DFT results

We ran r²SCAN+rVV10 on one Nb atom on a perfect GaSe monolayer without a substrate (at the highest point of the minimum-energy path through the sheet) (remark: the top is a crossing of two electronic states; the highest hop lies on one face, not in the crossing) and found that its distance from the sheet's mid-plane is 3.86 Å, its Bader charge of Nb is 0.61 e, its Hirshfeld moment of Nb is 3.48 μB, its net spin moment is 5 μB, its shortest Nb-Se distance is 2.58 Å and its shortest Nb-Ga distance is 2.68 Å.

When an O atom (bonded to 2 In, 1 Ga and 1 Zn; 3.91 Å from the defect) at interstitial H (charge +1; as a hydroxyl; nearest metals Zn at 2.3 Å, Zn at 2.4 Å, In at 2.5 Å, Ga at 2.7 Å and Ga at 3.4 Å) in low-density a-InGaZnO4 model with ρ = 5.53 g·cm⁻³ is calculated with r²SCAN (remark: such values missed their lab check; a learned potential made the glass), the quadrupole coupling C_Q of ¹⁷O is 3.42 MHz and the field-gradient asymmetry η is 0.73.

When a N-on-O substitution (N_O) in m-ZrO2 (charge -1, at a 4-fold site of O, C1 symmetry, atom: the defect's N, with 4 Zr and 1 O as neighbours) is calculated with PBEsol at r²SCAN's lattice, the single-atom (Einstein) wavenumber (stiffest axis, with all other atoms held) is 619 cm-1.

When an As-on-N substitution (As_N) in beta-Si3N4 (on N bonded to 3 Si at 1.74 Å on average, magnetization 1 μB per cell at charge -1 and 0 μB per cell at charge -2, not the lowest-energy form at charge -2) is calculated with HSE (remark: one charge is never the lowest (negative U); such values missed their lab check), the relaxation energy (charge -1, from the geometry of charge -2) is 1.88 eV, the Huang Rhys factor (charge -1, from the geometry of charge -2) is 40, the effective phonon energy (charge -1, along the -1/-2 configuration coordinate) is 44 meV, the relaxation energy (charge -2, from the geometry of charge -1) is 1.42 eV, the Huang Rhys factor (charge -2, from the geometry of charge -1) is 26 and the effective phonon energy (charge -2, along the -1/-2 configuration coordinate) is 49 meV.

When interstitial hydrogen at the commensurate Ru(0001)/NiAl(110) interface (one solute per 0.93 nm² of interface, lattice-matched at 8:15 surface cells with a 30° twist, mismatch strain of -0.2% and -2.2% taken up by Ru) is calculated with RPBE (remark: the same calculation in r2SCAN missed its lab check; an idealized interface, with no sites tried inside the Ru; the conductor would break within itself first), the Rice-Wang change in the work of separation per solute atom (negative if embrittling) (solute on the Ru fracture surface) is -0.68 eV.

We ran rev-vdW-DF2 on the splitting of surface-bound SiH3Cl into surface-bound SiH2Cl and one hydrogen adatom on the molybdenum/silicon-terminated (110) face of tetragonal MoSi2 (remark: not checked against measurements) and found that its reaction energy (each species adsorbed separately) is 0.14 eV.

When the etch step (*O)3HfF + HF(g) + H2O(g) → (*O)2HfF2···*OH + H2O(g) (HF adding across the Hf-O back bond, with H2O as the proton's relay; Hf in place of the reacting Si atom) on (101) surface of α-cristobalite SiO2 with a single-silanol density of 4.9 nm⁻² (simulation cell of 1.63 nm²) is calculated with rev-vdW-DF2//r²SCAN+rVV10 (remark: r2SCAN+rVV10 missed its lab check on barriers; a better way to the gas may need less; no saddle was found), the overall barrier (largest rise from any state to a later one, desorption included) is 0.82 eV.

When oxygen vacancy in amorphous indium–gallium oxide (In:Ga atomic ratio 1:2) (180-atom supercell, sample 6) is calculated with HSE06 (relaxed in HSE06) + transition-state theory with r²SCAN prefactors (remark: a learned potential made the glass; not checked against measurements; corrected for the glass's own relaxation), the log10 of the defect's diffusivity in cm²/s (charge +2, at 100 °C) is -22.1, the log10 of the defect's diffusivity in cm²/s (charge +2, at 200 °C) is -17.6, the log10 of the defect's diffusivity in cm²/s (charge +2, at 300 °C) is -14.6 and the log10 of the defect's diffusivity in cm²/s (charge +2, at 400 °C) is -12.6.

When C at the coincidence interface of Ru(0001) with β-Si3N4(0001) (one solute atom per 1.58 nm², matched at 25:3 surface cells, rotated by 30°, Si3N4 strained by 2.6% and 2.6%) is calculated with GGA-PBEsol (remark: the same calculation in r2SCAN missed its lab check; an idealized interface, with no sites tried inside the Si3N4), the Rice-Wang change in the work of separation per solute atom (negative if embrittling) (solute on the Ru fracture surface) is -0.44 eV.

We ran r²SCAN on HSE06 geometries on a Pt–As defect pair (Pt_Si–As_Si) in Si (charge -1, spin 1, about C3v symmetry, nucleus: Pt with 3 Si at 2.31 Å and 1 As at 2.42 Å, part of the defect and with the most spin) (remark: transition-metal guests' couplings missed their lab check; the ground state is unsure; sensitive to the k-mesh; the orbital term is left out, and may be large; in a test radical the isotropic part was over 25% off the all-electron value) and found that its axial ¹⁹⁵Pt hyperfine coupling b (A∥ = a + 2b) is -132 MHz.

When the reaction Rh(Cp)* → Rh(cyclo[CCHCHCHCH])* + H* on Si-terminated MnP-type RhSi(011) (axes b < a < c) is calculated with harmonic transition-state theory on optB88-vdW//rev-vdW-DF2 (remark: the same calculation in rev-vdW-DF2 missed its lab check on barriers; the barrier may be too low, as DFT didn't follow the whole path), the log10 of the forward rate constant in s⁻¹ (200 °C) is -4.4, the log10 of the forward rate constant in s⁻¹ (300 °C) is -1.5, the log10 of the forward rate constant in s⁻¹ (400 °C) is 0.6 and the log10 of the backward rate constant in s⁻¹ (300 °C, per site at unit coverages) is 1.7.

We ran r²SCAN + transition-state theory with a kT/h prefactor on a regular O atom near the interface of HfO2/SiO2 on Si(001) (1.0 Å into the amorphous SiO2 from interface 1, the upper (001) face of Si against SiO2, total charge +1, reaction: H in a bond of the channel → H on the interface's O) (remark: one path at one site in one model; the reactants have a lower arrangement; not checked against measurements) and found that its log10 of the zero-point-corrected forward rate per second (at 125 °C) is -1.8 and its log10 of the zero-point-corrected forward rate per second (at 400 °C) is 4.5.

We ran HISS + transition-state theory with r²SCAN prefactors on interstitial H in amorphous Ga-Zn oxide (Ga:Zn = 5:1) (mean over samples) (remark: a learned potential made the glass; the activation energy is too high, to judge by measurements) and found that its log10 of the defect's diffusivity in cm²/s (at 100 °C, Fermi level at the conduction band minimum, with trapping at charge -1) is -25.4, its log10 of the defect's diffusivity in cm²/s (at 200 °C, Fermi level at the conduction band minimum, with trapping at charge -1) is -20.3, its log10 of the defect's diffusivity in cm²/s (at 300 °C, Fermi level at the conduction band minimum, with trapping at charge -1) is -16.9 and its log10 of the defect's diffusivity in cm²/s (at 400 °C, Fermi level at the conduction band minimum, with trapping at charge -1) is -14.6.

When a Mo-on-Al substitution (Mo_Al) in AlN (orientation-averaged, defect charge +1, spin moment 2 μB, concentration 1·10²⁰ cm⁻³, neglecting scattering by free electrons and holes) is calculated with r²SCAN + T-matrix and Boltzmann transport (remark: this method missed its lab check on dopants that give free carriers; leaves out scattering by the defect's spin or reorientation), the lattice thermal conductivity at 300 K (with only the defect's mass change) is 158 W/(m K).

We ran r²SCAN+rVV10 on the reaction [C8H17S]* + HfCl4 → Cl* + [C8H17S]HfCl3 at a full inhibitor layer of 1-octanethiol (bound by OctSH → C8H17S* + ½ H2; 6.1 per nm²) on clean copper (111) surface (A = 1.48 nm² per cell) (remark: not checked against measurements; from a constrained structure, not a true saddle) and found that its transition-state energy (relative to the separated reactants) is 3.44 eV and its activation barrier (from the adsorbed state) is 3.73 eV.

When HNMe2 adsorbed on hydroxylated β-Ga2O3(010), with 5.8 terminal OH and 5.8 bridging OH per nm² (molecular adsorption, coverage 0.73 nm⁻²) is calculated with r²SCAN+rVV10, the shortest bond from adsorbate N to surface Ga is 2.17 Å, the shortest hydrogen bond (N-H···O, from the adsorbate's H to the acceptor) is 2.16 Å, the largest change in C-N bond length on adsorption is 0.026 Å and the largest change in C-H bond length on adsorption is -0.010 Å.

We ran r²SCAN+rVV10 on w-BeO with a 180° domain wall on (31-40) (stepped IDB* (a kink each 3½ cells), propagating through movement of those kinks, under -2% c-plane biaxial strain) (remark: this method missed its lab check) and found that its expansion across the wall is 2 pm.

When an O atom (in H3O4Ru; bonded to Ru) of reacted RuO4 (split into ORu (on C and Si) and 3 × OH (with H from the slab, on Si)) on 4H-SiC(0001), with one H on each top Si atom (coverage 1.02 per nm²) is calculated with r²SCAN on r²SCAN+rVV10 geometries (remark: other products may be lower), the Bader charge of O (ground state) is -0.79 e, the Bader charge of O (with the core hole, counting its charge) is -0.54 e and the adsorbate's gain of Bader electrons with the core hole (which overstates the charge transfer) is 0.43.

When monoclinic (P21/c) Hf0.5Zr0.5O2 with Ca on 3.12% of the cation sites and compensating vacancies on 1.56% of the O sites (clamped to the polar phase's (111) plane at +2% biaxial strain, in its own lowest orientation, one quasi-random Zr16Hf15CaO63 cell) is calculated with r²SCAN+rVV10 (remark: not checked against measurements), the shortest edge of the pseudocubic cell is 4.964 Å, the middle edge of the pseudocubic cell is 5.125 Å and the longest edge of the pseudocubic cell is 5.327 Å.

When a Zr-on-Ga substitution (Zr_Ga) in GaAs (1E20 defects/cc, defect charge +1, free-carrier scattering off) is calculated with HSE06 (partly with r²SCAN force constants) + T-matrix and Boltzmann transport (remark: the same calculation in r2SCAN missed its lab check on dopants that give free carriers; from a small supercell, whose images affect the defect strongly), the lattice thermal conductivity at 300 K (with only the defect's mass change) is 44.0 W/(m K).

When a freestanding (-111)-oriented monoclinic HfO2 (P21/c) thin film with a thickness of 5 cation layers (2 H2O adsorbed on each surface per 44 Å² cell) is calculated with one-shot HSE06 on r²SCAN+rVV10 orbitals and geometries (remark: the same calculation in r2SCAN+rVV10 missed its lab check), the surface energy (mean of both faces, relative to the crystal and free H2O at 0 K) is 0.23 J/m2 and the energy change from the bare film (per H2O taken up, negative if favorable) is -1.229 eV.

When tetragonal Cu6TlS4 (I4/mmm, No. 139) (r2SCAN lattice parameters and atomic positions) is calculated with PBEsol + Boltzmann transport with a constant mean free path (remark: not checked against measurements), the transverse orbital magnetoresistance Δρ/ρ (averaged over three axes, with field times mean free path at 100 T nm) is 3.0 %, the transverse orbital magnetoresistance Δρ/ρ (averaged over three axes, with field times mean free path at 1000 T nm) is 98 %, the longitudinal orbital magnetoresistance Δρ/ρ (averaged over three axes, with field times mean free path at 100 T nm) is 0.95 % and the longitudinal orbital magnetoresistance Δρ/ρ (averaged over three axes, with field times mean free path at 1000 T nm) is 23 %.

We ran PBEsol + Boltzmann transport with a constant relaxation time on orthorhombic Sn2RhCa (Cmcm, No. 63) (relaxed using the r2SCAN functional, a the shortest axis and b the longest) (remark: the same calculation in r2SCAN missed its lab check on Hall coefficients for a constant mean free path; a component's sign depends on the scattering that is assumed) and found that its ordinary weak-field Hall coefficient at 295 K (negative if electron-like) (field along a) is 1.66 ×10⁻¹⁰ m³/C, its ordinary weak-field Hall coefficient at 295 K (negative if electron-like) (field along b) is 4.41 ×10⁻¹⁰ m³/C, its ordinary weak-field Hall coefficient at 295 K (negative if electron-like) (field along c) is 3.38 ×10⁻¹⁰ m³/C and its ordinary weak-field Hall coefficient at 295 K (negative if electron-like) (averaged over directions) is 3.15 ×10⁻¹⁰ m³/C.

When Si-Si bond cleavage in SiH(OSiH3)(SiH3)-SiH3 (a cluster model of the native oxide on silicon) by OH⁻ in aqueous solution (3 additional explicit H₂O, etchant at 1 mol L⁻¹, associative reaction path) is calculated with DLPNO-CCSD(T)/CBS//B3LYP-D4 plus ωB97M-V/SMD solvation (remark: this method missed its lab check; rough, as its top isn't a saddle), the Gibbs energy barrier at 25 °C (largest rise from the reactants or any minimum reached first) is 41.7 kJ/mol and the log10 of the Eyring rate per bond in s⁻¹ (25 °C, 1 mol/L of etchant) is 5.5.

We ran ωB97M-V//ωB97X-D3(BJ) on gaseous MoO2(NEtMe)⁻ (anion of: (ethylmethylamido)dioxomolybdenum) and found that its ground-state spin multiplicity is 1.

When the H⁻ + InCl2⁺ ion-pair channel of gas-phase InHCl2 under electron impact is calculated with ωB97M-V//ωB97X-D3(BJ) (remark: not checked against measurements), the thermochemical threshold energy at 0 K is 10.22 eV.

We ran PBE0-D3(BJ)/SMD//B3LYP-D4 with 12 explicit outer waters on the ligand exchange [Co(H2O)6]²⁺ + C2H4NO2⁻ ⇄ [Co(C2H4NO2)(H2O)4]⁺ + 2 H2O in aqueous medium (ligand, in any protonation state: acetohydroxamate) (remark: the same calculation in ωB97M-V/SMD missed its lab check; the method's mean absolute error on like measurements is 2.2 log units) and found that its log10 of the binding constant at 25 °C is 8.5.

When GeCl4 adsorbed on amorphous Al2O3 with 7.2 OH per nm² (1.11 nm² cell) is calculated with optB88-vdW//r²SCAN+rVV10 (remark: not checked against measurements; includes a surface proton's move; one patch of a glass that a learned potential made; the slab has a lower form), the molecular adsorption energy (negative if bound) is -0.93 eV.

When an O atom (bonded to 1 In, 1 Ga and 1 Zn; to 1 In, 1 Ga and 2 Zn without the defect; 2.38 Å from the defect) at interstitial H (charge -1; as H on metal; nearest metals Ga at 1.5 Å, Ga at 1.9 Å, Ga at 3.1 Å, Ga at 3.6 Å and In at 3.8 Å) in amorphous InGaZnO_x (In/Ga/Zn molar ratio 2/3/1) is calculated with r²SCAN (remark: such values missed their lab check; a learned potential made the glass; usually not the lowest form at this charge; includes a lasting rearrangement of the glass), the quadrupole coupling C_Q of ¹⁷O is 6.08 MHz and the field-gradient asymmetry η is 0.03.

We ran ωB97X-D3(BJ) on the gas-phase reaction HfCp2Cl2 + HOSiH2OSiH2OH → Hf(OSiH2OSiH2OH)CpCl2 + CpH (second reactant: a molecular model of a pair of neighbouring silanols; surface modeled: silica) and found that its H-O Mayer bond order (longer reacting bond in the second reactant) is 0.93.

When V_O near the a-Al2O3/bixbyite-In2O3(001) interface (0.0 Å into the amorphous Al2O3 from interface 2, total charge +1, reaction: H in the O vacancy → the vacancy + H on a nearby anion) is calculated with HSE06 + transition-state theory with a kT/h prefactor (remark: one path at one site in one model; not checked against measurements), the log10 of the zero-point-corrected forward rate per second (at 125 °C) is -10.7 and the log10 of the zero-point-corrected forward rate per second (at 400 °C) is -0.8.

We ran r²SCAN-D4/SMD//B3LYP-D4 on the breaking of the Si-Ge bond in a cluster model of SiGe, SiH2(OH)-Ge(SiH3)3, on reaction with F⁻ in the aqueous phase (3 additional explicit H₂O, etchant at 1 mol L⁻¹, associative reaction path) (remark: this method missed its lab check; ωB97M-V's barriers for Ge and SiGe are far above those from measured etch rates) and found that its Gibbs energy barrier at 25 °C (largest rise from the reactants or any minimum reached first) is 42.0 kJ/mol and its log10 of the Eyring rate per bond in s⁻¹ (25 °C, 1 mol/L of etchant) is 5.4.